{"compound": "Pt2Mg4Sr", "space_group": "P42/mnm", "method": "r²SCAN", "B0 [GPa]": 65}
{"compound": "Ag5La2Cl12", "space_group": "P-1", "method": "r2SCAN+rVV10", "average volume per atom [Å^3/atom]": 24}